Calculated properties

BaMnO6SrW (space group F-43m) by r2SCAN+U -> mean local plus induced spin moment per Mn atom 5 μ_B
C2H14F4N2O2V (space group P-1) by r2SCAN+U+rVV10 -> mean local plus induced spin moment per V atom 1 μ_B
IrO6SnSr2 (space group P2_1/c) by r2SCAN meta-GGA -> mean local plus induced spin moment per Ir atom 1 μ_B
CaCr2LaO6 (space group Pmn2_1) by r2SCAN meta-GGA -> mean local plus induced spin moment per Cr atom 2.43 μ_B
Br2F4Rb2W (space group I4/mmm) by r2SCAN+U+rVV10 -> mean local plus induced spin moment per W atom 2 μ_B
Mn(VO)2(PO4)2·4H2O (space group I4/m) by r2SCAN+U -> mean local plus induced spin moment per Mn atom 5 μ_B, mean local plus induced spin moment per V atom 1 μ_B
NiCr5O9 (space group P-3) by r2SCAN meta-GGA -> mean local plus induced spin moment per Ni atom 1.83 μ_B
ordered Cs0.5Li0.5GdO2 (space group Cmcm) by r2SCAN meta-GGA -> mean local plus induced spin moment per Gd atom 7 μ_B
SmMn(SeO3)2Cl (space group P-1) by r2SCAN+U -> mean local plus induced spin moment per Mn atom 5 μ_B
CrLi4O6Sn (space group C2) by r2SCAN+U -> mean local plus induced spin moment per Cr atom 2 μ_B
Ni4Pt3Ti (space group I4/mmm) by r2SCAN meta-GGA -> mean local plus induced spin moment per Ti atom 0.15 μ_B, mean local plus induced spin moment per Ni atom 0.25 μ_B
Ba2FeO3F (space group P4/nmm) by r2SCAN meta-GGA -> mean local plus induced spin moment per Fe atom 4.73 μ_B